DFT results

formula; symmetry; case; functional; calculated band gap [eV]
monoclinic Rh-Pd-Cu compound Rh6PdCu; C2/m, #12; (001)-plane biaxial strain: +0.75%; HSE06; 0.00
rhombohedral NbBSe; R-3m, #166; -; rVV10; 0.00
tetragonal Nb-Cr compound Nb7Cr; I4/mmm, #139; -; HSE06; 0.00
orthorhombic yttrium indium gallium nitride (YIn2Ga2N5); Immm, #71; -; HSE06; 1.63
orthorhombic lithium cobalt nitride (LiCoN); Pmn2_1, #31; (010)-plane biaxial strain: +3%; PBEsol+DMFT; 0.00
L12 Pd3Sn; Pm-3m; -3% biaxial strain in the (001) plane; HSE06; 0.00
rhombohedral MnAl2GeO6; R3, #146; lattice parameters set to MnAl2SnO6 values; r²SCAN; 2.07
monoclinic titanium vanadium platinum sulfide (TiVPtS6); Cm, #8; (010)-plane biaxial strain: -3%; r2SCAN+D3(BJ); 0.00
triclinic Sn2GeTeSe3; P1, #1; ordered, space group P1, 46% unlike pairs; r2SCAN+SOC; 0.00
tetragonal calcium zirconium oxide (Ca4Zr3O10); I4/mmm, #139; -; HSE06; 4.68
monoclinic SOCl2 (thionyl dichloride); P2_1/c, #14; at 4 gigapascals; HSE03; 4.60
rhombohedral HfSHCl; R3m, #160; -; LDA (VWN); 2.11
rhombohedral GeSb2Te4 (GST124); R-3m, #166; (0001)-plane biaxial strain: +3%; r²SCAN; 0.00
triclinic C14N2H6SeS; P1, #1; -; rVV10; 1.41
cubic zirconium platinum boride (Zr2Pt6B); Fm-3m, #225; -; LDA; 0.00
tetragonal Co-Pd compound Co3Pd5; P4/mmm, #123; (001)-plane biaxial strain: +1.5%; HSE06; 0.00